compound & space group & case & method & remark & defect formation energy [eV] \\
\hline
NbPt$_{6}$Ga & P4/mmm, No. 123 & neutral platinum monovacancy (next to 4 Ga and 8 Pt), 32-site supercell, all Δμ = 0 relative to the elemental phases & DFT (r2SCAN) & - & 1.12 \\
Fe$_{15}$Pd & Pm$\bar{3}$m, No. 221 & neutral palladium-on-iron antisite defect (site 4 of 4), 32-atom cell, Fe-rich growth conditions & DFT-LDA & - & -0.26 \\
MgHfNi$_{4}$ & F$\bar{4}$3m, No. 216 & neutral magnesium monovacancy, 24-site supercell, all Δμ = 0 relative to the elemental phases & DFT (r2SCAN) & - & 1.66 \\
Cd5HgSe4Te2 & Cm & neutral Te vacancy (next to 3 Cd and 1 Hg), 36-atom cell, from the pure elements & r2SCAN+SOC & doubtful: it includes the strain energy of another functional's geometry & 1.89 \\
Ba$_{2}$InO$_{3}$Br & P4/nmm, No. 129 & neutral oxygen monovacancy (next to 2 In), 28-site supercell, all Δμ = 0 relative to the elemental phases & DFT (PBEsol) & - & 3.94 \\
CdZnSSe & R3m, No. 160 & neutral sulfur monovacancy (site 3 of 4), 48-site supercell, all Δμ = 0 relative to the elemental phases & DFT (r2SCAN) & - & 2.77 \\
Mg6ZnAl & P3m1 & neutral Zn-on-Mg antisite (site 2 of 2), 72-atom cell, from the pure elements & optB88-vdW & doubtful: it includes the strain energy of another functional's geometry & -0.15 \\
HfTa$_{4}$Nb$_{2}$C$_{7}$ & P$\bar{1}$, No. 2 & neutral niobium monovacancy, 28-site supercell, all Δμ = 0 relative to the elemental phases & DFT (r2SCAN) & - & 4.39 \\